DFT results

formula & symmetry & case & functional & remark & result \\
\hline
GaAl3Sb3As & Pmm2, #25 & - & PET-MAD-S 1.6 (machine-learned potential) & - & bulk modulus B0 54 GPa \\
SrLu2S4 & Fd-3m, #227 & - & HSE06 & - & computed minimum direct band gap 3.717 eV \\
ScMo5 & C2/m, #12 & under 6 GPa & r2SCAN & - & longest Sc bond length in the first coordination shell 3.153 Å; ΔV/V0 -2.690 % \\
SrZrP2O8 & C2/m, #12 & - & r2SCAN & - & average nearest-neighbor distance at the 6-coordinate Sr site 2.626 Å \\
ZrRhNiGa & F-43m, #216 & - & r2SCAN & - & volume per atom 14.9 Å³/atom \\
Cd2Be2S3Se & Amm2, #38 & under 2.5 GPa & HSE06 & - & computed band gap 2.60 eV \\
L12 Mn3Ge & - & - & PET-OMat-S (machine-learned potential) & without LO-TO splitting & maximum zone-center phonon frequency (no LO-TO splitting) 306 cm-1 \\
Ga4NAs3 & Pmm2, #25 & lattice parameters set to Ga4NP3 values & r²SCAN+SOC & - & computed band gap 0.00 eV \\